Calculated properties

r2SCAN+rVV10 run on substitutional C on the Te site in freestanding GaTe monolayer (remark: a lower bound, as the guest's own compounds aren't counted; not checked against measurements) finished: E_f (q = 0), Ga-rich, μ_C from graphite = 3.22 eV, E_f (q = 0), Te-rich, μ_C from graphite = 3.94 eV